DFT results

r2SCAN+rVV10 run on RbCrP2Se2S5 (C2) finished: effective hole mass along a direction tilted 13° from the normal to the b–c plane = 2.5 m_e, hole effective mass at 13° from the c axis = 3.2 m_e